First-principles data

AlBe3PSe3 (#26) by r2SCAN → electronic contribution to the dielectric constant from r2SCAN 6.06
Sc3CoO6 (#148) by evGW0 from r2SCAN → minimum vertical QP gap in eigenvalue-only self-consistent GW with fixed W (evGW0) 3.84 eV
ScAsTe3 (#12), temperature: 600, bands: hse06, carriers: holes, doping: 19 by perturbation theory (r2SCAN) → optical dielectric constant (AMSET input) 15.6
V3Tl2O7 (#159), temperature: 300 by r2SCAN+U → relative weight of four-phonon processes in the scattering of heat-conducting phonons at 300 K (r2SCAN+U Boltzmann transport) 19.6 %, phonon mean free path at 50% cumulative lattice thermal conductivity at 300 K (BTE, r2SCAN+U) 1.4 nm